the gas-phase reaction GeMe3(OEt) → GeHMe3 + MeCHO by ωB97M(2)//PBE0-D3(BJ) (remark: not checked against measurements) → 298 K reaction enthalpy 105.6 kJ mol⁻¹
monoclinic ZrO2, Li_Zr center, net spin 1 μB at charge -2 and 0 μB at charge -3 by HSE06 (remark: one charge is never the lowest (negative U); from an extrapolated curve; such barriers missed their lab check, and real ones can be far lower) → activation barrier for capture of an electron at charge -2, Marcus model 1.20 eV
Cl in place of W at the WSi2(110) (tetragonal) / TiN(111) (N-terminated) coincidence interface, one solute atom per 0.71 nm², matched at 4:9 surface cells, rotated by 0.2°, TiN strained by 1.2% and 0.4% by PBEsol (remark: not checked against measurements; an idealized interface, with no sites tried inside the TiN; the solute relaxes over 1 Å off that site) → solute segregation energy to the energetically preferred site from a substitutional site in bulk WSi2 (negative if bound) -4.23 eV
gas-phase dissociative electron attachment e⁻ + cyclopentanone → C5H7O (SMILES O=C1[CH]CCC1) + H⁻ by CCSD(T)//ωB97X-D3(BJ) (remark: not checked against measurements) → minimum energy thermochemically required for the reaction at 0 K 3.19 eV
interstitial K in fluorinated silica glass (SiOF) containing 7% F, Fermi level at mid-gap by r²SCAN (remark: not checked against measurements; the glass is a bond-switching model) → lowest-energy charge state 1 e
melt-quenched amorphous InGaZnO4 (quench rate 270 K/ps), In atom (bonded to 5 O and 1 H; to 6 O without the defect; 2.29 Å from the defect) at an O vacancy holding one H (charge -1; as H on metal; the missing O was bonded to 2 In and 2 Zn; nearest metals Zn at 1.8 Å, In at 2.1 Å, Zn at 2.1 Å, In at 2.4 Å and Ga at 3.3 Å) by HSE06 on r2SCAN geometries (remark: such values missed their lab check, which had only other elements; a learned potential made the glass; it may ionize in a larger cell; metals trap two of the electrons, and in HSE06 such forms are almost never as stable as charge +1) → QCC C_Q for In-115 298 MHz
amorphous phase of In-Ga-Zn-O with 10:1:1 cation stoichiometry, O atom (neighbours Ga at 1.93 Å (which has 5 O), In at 2.16 Å (4 O), In at 2.17 Å (3 O), In at 2.36 Å (6 O); 2.34 Å from the defect) at an O vacancy holding one H (charge -1; as H on metal; the missing O was bonded to 3 In; nearest metals In at 2.1 Å, In at 2.2 Å, In at 2.3 Å, In at 2.6 Å and In at 3.6 Å) by r2SCAN ΔSCF (remark: not checked against measurements; a learned potential made the glass; it may ionize in a larger cell; metals trap two of the electrons, and in HSE06 such forms are almost never as stable as charge +1; without the cell's charged background, about 0.2 eV higher per unit of positive charge) → O 1s BE shift vs. mean O BE of the defect-free film 0.32 eV
polar Pca2₁ phase of HfO2 with 3.12 cat.% Mg and compensating vacancies on 1.56% of O sites, clamped to the polar phase's (001) plane at -2% biaxial strain, in its own lowest orientation, one quasi-random Hf31MgO63 cell by HSE06 on r2SCAN+rVV10 geometries (remark: not checked against measurements) → total energy difference with respect to the Pca2_1 ferroelectric film -35.0 meV per formula unit
aqueous cleavage of the Si-C bond of Si(OH)3-CH2SiH3 (a cluster model of SiC or SiCO) by HF with H3O⁺, 3 further explicit waters, etchant at 1 mol/L, its parts already together, dissociative path by r2SCAN-D4/SMD//B3LYP-D4 (remark: this method missed its lab check; no saddle was found, so a constrained structure stands in for it; in ωB97M-V/SMD it lies below a neighboring minimum, so is no barrier from that side) → relative Gibbs energy of transition state 3 (Si-F formation and 2 H transfers, separated reactants = 0, 25 °C) 105.6 kJ mol⁻¹
F-doped ZnO (P63mc, 2.78% of O sites substituted, 1.2×10²¹ cm⁻³), periodic array of neutral dopants, at the undoped r2SCAN lattice, no spin-orbit coupling by r²SCAN (remark: not checked against measurements) → M_rms·V_cell for dopant scattering of electrons (q = 0.60 Å⁻¹, states 1.05 eV from E_c) 29 eV Å³
Lu4Ni13C4 (Cmmm), r2SCAN structure, axes c < a < b by r2SCAN + spin-orbit coupling + Boltzmann transport with a constant mean free path (remark: not checked against measurements) → transverse ordinary magnetoresistance Δρ/ρ_0 (three-axis mean, B × mean free path = 100 T·nm) 3.7 %, transverse ordinary magnetoresistance Δρ/ρ_0 (three-axis mean, B × mean free path = 1000 T·nm) 70 %, orbital Δρ_∥/ρ_0 averaged over three axes at Bℓ = 100 T·nm 1.3 %, orbital Δρ_∥/ρ_0 averaged over three axes at Bℓ = 1000 T·nm 21 %
the aqueous cleavage of the Zr-O bond of Zr(OH)3-OZr(OH)3 (a cluster model of ZrO2) by H3PO4, 3 further explicit waters, etchant at 1 mol/L, an alternative to the lowest path found, a path on which the metal first binds the new group by LC-ωPBE-D3(BJ)/SMD//B3LYP-D4 (remark: this method missed its lab check; rough, as a constrained structure stands in for a saddle; the metal has fewer neighbors than in many solids, so may react far more easily than its film; the metal may hold too few waters; ωB97M-V's barriers on metals are below measured ones; forms with a further bridge, which can be much lower, were left out) → Gibbs free energy barrier at 25 °C (largest rise from the reactants or any preceding minimum) 68.6 kJ mol⁻¹